Formula; Case; Theory; Remark; Isotropic hyperfine coupling to arsenic-75 [MHz]; b(⁷⁵As) (anisotropic hf term, A∥ = a + 2b) [MHz]
gallium(III) arsenide; C(i) center, charge +1, spin 1/2, about C2v symmetry, nucleus: As with 4 Ga at 2.36 to 2.48 Å, 3.53 Å from the atom with the most spin, mean of 2 alike; HSE; "the isotropic part lacks core polarization; in a test radical the isotropic part was over 25% off the all-electron value"; 37.5; 10.0